According to DFT (PBEsol), ZrRuAl (space group Cmcm) has a lowest Γ-point phonon frequency excluding acoustic modes (imaginary reported as negative) of 138.4 1/cm, a dimensionless electron–phonon coupling λ<sub>el</sub>-ph of 0.567 and an electronic MFP λ<sub>e</sub> (T = 300 K) of 5.050 nm.
According to DFT (r2SCAN), LiAgIn2Se3Te (space group P1) has a lowest Γ-point phonon frequency excluding acoustic modes (imaginary reported as negative) of 38.24 1/cm.
According to hybrid DFT (HSE06), InZn2Sn (space group Fm-3m) has a lowest Γ-point phonon frequency excluding acoustic modes (imaginary reported as negative) of 65.94 1/cm.
At the DFT (r2SCAN) level, Na<sub>2</sub>CuAsSe<sub>4</sub> (space group I-42m) shows a lowest Γ-point phonon frequency excluding acoustic modes (imaginary reported as negative) of 52.24 1/cm.
According to PET-MAD-S 1.6 (machine-learned potential), BaAuIn<sub>3</sub> (space group I4mm) (biaxially strained by -2% in the (110) plane) has a lowest Γ-point phonon frequency excluding acoustic modes (imaginary reported as negative) of 47.33 1/cm.
According to DFT (PBEsol), Ga3BP4 (space group R3m) (+2% uniaxial strain along [0001], other dimensions held) has a lowest Γ-point phonon frequency excluding acoustic modes (imaginary reported as negative) of 69.96 1/cm.
According to PET-OMAD-S (machine-learned potential), Zn<sub>2</sub>Ge<sub>2</sub>Bi<sub>3</sub>As (space group C2) has a lowest Γ-point phonon frequency excluding acoustic modes (imaginary reported as negative) of 30.55 1/cm.
At the HSE12s level, Zn3Si (space group P63/mmc) shows a lowest Γ-point phonon frequency excluding acoustic modes (imaginary reported as negative) of -49.41 1/cm.